According to PBE, AlGa3In2N12Sc4Y2 (C2, No. 5) (remark: doubtful) has an electron effective mass of 0.58 electron masses.
At the PBEsol level, CsO6Rb5 (Imm2, No. 44) shows an electron effective mass of 0.64 electron masses.
According to rev-vdW-DF2, a two-dimensional crystal of gamma-indium monoselenide (R3m, No. 160) (3 monolayers) has an electron effective mass of 0.13 electron masses.
At the PBE level, CGeSi3Sn (P1, No. 1) shows an electron effective mass of 0.23 electron masses.
According to r2SCAN+rVV10, a sheet of W2S3Se (Cm) (2 layers) (remark: doubtful) has an electron effective mass of 0.44 electron masses.
At the LDA level, S9SeSn5 (Cm, No. 8) shows an electron effective mass of 0.36 electron masses.
According to PBE+U, hafnium germanate (Cmmm, No. 65) has an electron effective mass of 0.32 electron masses.
At the PBEsol level, Cl6Cs5Rb (P-3m1, No. 164) shows an electron effective mass of 0.40 electron masses.
According to PBEsol, Sc2TaNbO8 (P2) has an electron effective mass of 1.94 electron masses.
According to r2SCAN+D3(BJ)-ATM, Sc4InN5 (I4/mmm) has an electron effective mass of 0.28 electron masses.
According to r2SCAN, GeN8Si3Sn2 (Pm, No. 6) has an electron effective mass of 0.35 electron masses.
At the LDA level, InGa3AlP2As3 (Cm) shows an electron effective mass of 0.06 electron masses.